Simulation summary

Formula  Symmetry  Functional  Width of the hyperbolic range of photon energy [eV]  Chroma C*  Lightness L*  Redness a*  Yellowness b*  Least plasma energy over polarisations [eV]
Ca3Ta2N4  P-3m1  r2SCAN  0.94  10  69  1  10  1.29
La4MgRu  F-43m  r2SCAN  0.00  4  83  1  4  1.28